DFT results

Task: estimate the r2SCAN with HSE06 band edges result for a substitutional N impurity at the Se site in HgRh2Se4 (space group Fd-3m).
Answer: number of unpaired spins in charge state +1 0.00, number of unpaired spins in charge state 0 1 and number of unpaired spins in charge state -1 0.00

Task: estimate the r2SCAN with HSE06 band edges result for a substitutional N impurity at the O site in Ba2Hf3O8 (space group C2/m) (site 4i at 0.09 0 0.4).
Answer: number of unpaired spins in charge state +3 0.00, number of unpaired spins in charge state +2 1, number of unpaired spins in charge state 0 1 and number of unpaired spins in charge state -1 0.00

Task: estimate the r2SCAN+rVV10 with HSE06 band edges result for the Ba vacancy in Ba3P2Se8 (space group P2_1/c) (site 4e at 0.42 0.52 0.33) (remark: further charges may be stable).
Answer: number of unpaired spins in charge state +2 0.00, number of unpaired spins in charge state 0 0.00, number of unpaired spins in charge state -1 1 and number of unpaired spins in charge state -2 0.00

Q: What does r2SCAN+rVV10 with HSE06 band edges give for a substitutional K impurity at the Ba site in BaMgTe2 (space group Pnma) (remark: further charges may be stable)?
A: The number of unpaired spins in charge state 0 is 1 and the number of unpaired spins in charge state -1 is 0.00.

Q: What does r2SCAN+rVV10 with HSE06 band edges give for a Sb-on-In antisite defect in ordered In0.2Al0.8Sb (space group Imm2)?
A: The number of unpaired spins in charge state +2 is 0.00, the number of unpaired spins in charge state +1 is 1, the number of unpaired spins in charge state 0 is 0.00, the number of unpaired spins in charge state -1 is 1 and the number of unpaired spins in charge state -2 is 0.00.

Q: What does r2SCAN with HSE06 band edges give for the Rh vacancy in O3Rh2(II) (remark: further charges may be stable)?
A: The number of unpaired spins in charge state 0 is 3, the number of unpaired spins in charge state -1 is 2, the number of unpaired spins in charge state -2 is 1 and the number of unpaired spins in charge state -3 is 0.00.

Q: What does r2SCAN+rVV10 with HSE06 band edges give for Li on Zn's site in MgZnTe2 (space group I-42d) (remark: further charges may be stable)?
A: The number of unpaired spins in charge state 0 is 1 and the number of unpaired spins in charge state -1 is 0.00.

Task: estimate the r2SCAN with HSE06 band edges result for N on O's site in Mg6TiO8 (space group Fm-3m) (site 24e at 0.23 0 0).
Answer: number of unpaired spins in charge state +1 2, number of unpaired spins in charge state 0 1 and number of unpaired spins in charge state -1 0.00

Q: What does r2SCAN+rVV10 with HSE06 band edges give for a substitutional P impurity at the Se site in β-InSe?
A: The number of unpaired spins in charge state 0 is 1 and the number of unpaired spins in charge state -1 is 0.00.

Task: estimate the r2SCAN with HSE06 band edges result for the La vacancy in La2O5Pd2 (space group P4_2/m) (remark: further charges may be stable).
Answer: number of unpaired spins in charge state -2 1 and number of unpaired spins in charge state -3 0.00

Task: estimate the r2SCAN+rVV10 with HSE06 band edges result for the S vacancy in CdGaSSb (space group R3m).
Answer: number of unpaired spins in charge state 0 0.00, number of unpaired spins in charge state -1 1 and number of unpaired spins in charge state -2 0.00

Task: estimate the r2SCAN with HSE06 band edges result for the Si vacancy in ordered Mg0.5Cd0.5SiAs2 (space group I-4) (site 2d at 0 0.5 0.75) (remark: further charges may be stable).
Answer: number of unpaired spins in charge state +2 0.00, number of unpaired spins in charge state +1 1, number of unpaired spins in charge state 0 0.00, number of unpaired spins in charge state -3 1 and number of unpaired spins in charge state -4 0.00

Task: estimate the r2SCAN with HSE06 band edges result for the Ge vacancy in GeO4Ti (space group Cmmm).
Answer: number of unpaired spins in charge state +1 1, number of unpaired spins in charge state 0 0.00 and number of unpaired spins in charge state -4 0.00

Q: What does r2SCAN with HSE06 band edges give for a substitutional K impurity at the Sn site in rutile O2Sn (space group P4_2/mnm) (remark: further charges may be stable)?
A: The number of unpaired spins in charge state -2 is 1 and the number of unpaired spins in charge state -3 is 0.00.

Task: estimate the r2SCAN+rVV10 with HSE06 band edges result for the B vacancy in r-BS (remark: further charges may be stable).
Answer: number of unpaired spins in charge state -1 0.00 and number of unpaired spins in charge state -2 1

Q: What does r2SCAN with HSE06 band edges give for Ni on Mg's site in Ag2MgSiSe3S (space group Cm)?
A: The number of unpaired spins in charge state 0 is 2 and the number of unpaired spins in charge state -1 is 1.

Task: estimate the r2SCAN with HSE06 band edges result for a substitutional Li impurity at the Zn site in melilite-type Ba2Ge2O7Zn.
Answer: number of unpaired spins in charge state +1 0.00, number of unpaired spins in charge state 0 1 and number of unpaired spins in charge state -1 0.00

Task: estimate the r2SCAN+rVV10 with HSE06 band edges result for a Sr interstitial in gamma-GeSe4Sr2 (remark: further charges may be stable).
Answer: number of unpaired spins in charge state +2 0.00 and number of unpaired spins in charge state +1 1

Q: What does r2SCAN+rVV10 with HSE06 band edges give for interstitial N in 2H-WSe2 (space group P63/mmc)?
A: The number of unpaired spins in charge state +1 is 0.00, the number of unpaired spins in charge state 0 is 1 and the number of unpaired spins in charge state -1 is 0.00.

Task: estimate the r2SCAN with HSE06 band edges result for Fe on Sr's site in cubic SrTiO3 (space group Pm-3m) (remark: The perfect crystal gains by a distortion that a defect or a carrier set off in another calculation, so it is probably unstable at 0 K, and these numbers are for the undistorted form).
Answer: number of unpaired spins in charge state +2 4, number of unpaired spins in charge state +1 5, number of unpaired spins in charge state 0 4 and number of unpaired spins in charge state -1 3

Task: estimate the r2SCAN with HSE06 band edges result for the O vacancy in double perovskite O6SbSr2Y (site 4e at 0.19 0.02 0.27) (remark: further charges may be stable).
Answer: number of unpaired spins in charge state +2 0.00, number of unpaired spins in charge state +1 1 and number of unpaired spins in charge state 0 0.00

Q: What does r2SCAN with HSE06 band edges give for a Ru interstitial defect in 4H-CSi?
A: The number of unpaired spins in charge state +2 is 0.00, the number of unpaired spins in charge state +1 is 1, the number of unpaired spins in charge state 0 is 0.00, the number of unpaired spins in charge state -1 is 1 and the number of unpaired spins in charge state -2 is 0.00.

Q: What does r2SCAN+rVV10 with HSE06 band edges give for an Ag interstitial in AgCsO (space group I4/mmm)?
A: The number of unpaired spins in charge state +1 is 0.00, the number of unpaired spins in charge state 0 is 1 and the number of unpaired spins in charge state -1 is 0.00.

Q: What does r2SCAN with HSE06 band edges give for Cl on O's site in Sr3O(CO4) (space group I4/mcm) (site 16l at 0.12 0.62 0.33)?
A: The number of unpaired spins in charge state +1 is 0.00, the number of unpaired spins in charge state 0 is 1 and the number of unpaired spins in charge state -1 is 0.00.